According to HSE06, AgInTeSe [Pc] has a mixing energy relative to AgInSe₂ and AgInTe₂ in the Pna21 structure of 9.052 meV per atom.
At the PBEsol level, Ag2In2Te3Se [Pc] shows a mixing energy relative to AgInSe₂ and AgInTe₂ in the Pna21 structure of 3.562 meV per atom.
According to PBEsol, Ag₄In₄Te₃Se₅ [P1] has a mixing energy relative to AgInSe₂ and AgInTe₂ in the Pna21 structure of 8.801 meV per atom.